Simulation summary

crystal & symmetry & system & functional & remark & ⁹¹Zr isotropic hyperfine coupling constant [MHz] \\
\hline
monoclinic zirconium(IV) oxide & P2₁/c & La_Zr–Cl_O complex, charge -1, spin 1/2, on the O site with 3 Zr at a mean 2.09 Å, about C1 symmetry, nucleus: Zr with 7 O at 2.06 to 2.30 Å, 3.09 Å from the atom with the most spin & PBEsol on HSE06 geometries & hardly checked against measurements for such a metal; much of the isotropic part may be the PAW potential's error; the isotropic part is numerically unsure by about 3 MHz; the orbital term is left out, and may be large; the isotropic part lacks core polarization & 23.7 \\